SiCl2CH3(a) → CH3(a) + SiCl2(a) at the Si-terminated TaSi2(10-12) surface by rev-vdW-DF2 -> stretched C-Si bond length in the TS geometry (bond breaking) 2.18 Å, modulus of the imaginary harmonic frequency of the transition structure on a rigid slab 184 cm^-1, net Bader charge of the adsorbate at the transition state -0.50 e, zero-point energy correction to the forward activation energy -0.03 eV
the reaction SiCl3CH3* → CH3* + SiCl3* on Si-terminated MnP-type RhSi(011) (axes b < a < c) by rev-vdW-DF2 (remark: a structure isn't fully relaxed) -> stretched C-Si bond length in the TS geometry (bond breaking) 2.64 Å, modulus of the imaginary harmonic frequency of the transition structure on a rigid slab 173 cm^-1, net Bader charge of the adsorbate at the transition state -0.46 e, zero-point energy correction to the forward activation energy -0.06 eV
*SiCH3 → *CH3 + *Si over Cu(111) by rev-vdW-DF2 -> stretched C-Si bond length in the TS geometry (bond breaking) 2.73 Å, modulus of the imaginary harmonic frequency of the transition structure on a rigid slab 142 cm^-1, net Bader charge of the adsorbate at the transition state 0.14 e, zero-point energy correction to the forward activation energy -0.06 eV
SiH3CH2CHCH2(a) → CH2CHCH2(a) + SiH3(a) at the Si-terminated CoSi2(111) surface by rev-vdW-DF2 -> stretched C-Si bond length in the TS geometry (bond breaking) 2.38 Å, modulus of the imaginary harmonic frequency of the transition structure on a rigid slab 219 cm^-1, net Bader charge of the adsorbate at the transition state -0.74 e, zero-point energy correction to the forward activation energy -0.06 eV
the reaction SiF2CH3* → CH3* + SiF2* on Ru(0001) by rev-vdW-DF2 -> stretched C-Si bond length in the TS geometry (bond breaking) 2.17 Å, modulus of the imaginary harmonic frequency of the transition structure on a rigid slab 101 cm^-1, net Bader charge of the adsorbate at the transition state 0.00 e, zero-point energy correction to the forward activation energy -0.03 eV
SiBr3CH3(ads) → SiBr3(ads) + CH3(ads) on hexagonal MoSi2(10-11) (Si termination) by rev-vdW-DF2 -> stretched C-Si bond length in the TS geometry (bond breaking) 2.65 Å, modulus of the imaginary harmonic frequency of the transition structure on a rigid slab 112 cm^-1, net Bader charge of the adsorbate at the transition state -0.43 e, zero-point energy correction to the forward activation energy -0.05 eV
surface reaction SiFCH3(ad) → CH3(ad) + SiF(ad) on Si-terminated TiSi2(021) (C49 phase, axis order a < c < b) by rev-vdW-DF2 -> stretched C-Si bond length in the TS geometry (bond breaking) 2.17 Å, modulus of the imaginary harmonic frequency of the transition structure on a rigid slab 235 cm^-1, net Bader charge of the adsorbate at the transition state -0.45 e, zero-point energy correction to the forward activation energy -0.04 eV
SiH3CH3* → CH3* + SiH3* on Co/Si-terminated CoSi(100) by rev-vdW-DF2 (remark: it probably has a faster way to split) -> stretched C-Si bond length in the TS geometry (bond breaking) 2.98 Å, modulus of the imaginary harmonic frequency of the transition structure on a rigid slab 539 cm^-1, net Bader charge of the adsorbate at the transition state -0.51 e, zero-point energy correction to the forward activation energy -0.04 eV
cyclo[C(CH2CH3)(SiI2)CHCHCHCH]* → EtCp* + SiI2* on Ni/Si-terminated NiSi(111) by rev-vdW-DF2 -> stretched C-Si bond length in the TS geometry (bond breaking) 2.24 Å, modulus of the imaginary harmonic frequency of the transition structure on a rigid slab 124 cm^-1, net Bader charge of the adsorbate at the transition state -1.42 e, zero-point energy correction to the forward activation energy -0.03 eV
SiClCH3(a) → CH3(a) + SiCl(a) at the Si-terminated NiSi2(111) surface by rev-vdW-DF2 -> stretched C-Si bond length in the TS geometry (bond breaking) 2.22 Å, modulus of the imaginary harmonic frequency of the transition structure on a rigid slab 313 cm^-1, net Bader charge of the adsorbate at the transition state -0.23 e, zero-point energy correction to the forward activation energy -0.05 eV
dissociation of Si(CH3)(OC(CH3)(CHC(CH3)(O)))* into SiOC(CH3)(CHC(CH3)(O))* and CH3* on the Co(0001) surface by rev-vdW-DF2 -> stretched C-Si bond length in the TS geometry (bond breaking) 2.59 Å, modulus of the imaginary harmonic frequency of the transition structure on a rigid slab 195 cm^-1, net Bader charge of the adsorbate at the transition state -0.52 e, zero-point energy correction to the forward activation energy -0.05 eV
SiFCH3* dissociation into CH3* and SiF* on Ir(111) by rev-vdW-DF2 -> stretched C-Si bond length in the TS geometry (bond breaking) 2.13 Å, modulus of the imaginary harmonic frequency of the transition structure on a rigid slab 113 cm^-1, net Bader charge of the adsorbate at the transition state 0.98 e, zero-point energy correction to the forward activation energy -0.02 eV
SiF(CH3)2* dissociation into SiFCH3* and CH3* on Mo(110) by rev-vdW-DF2 -> stretched C-Si bond length in the TS geometry (bond breaking) 2.33 Å, modulus of the imaginary harmonic frequency of the transition structure on a rigid slab 178 cm^-1, net Bader charge of the adsorbate at the transition state -0.59 e, zero-point energy correction to the forward activation energy -0.06 eV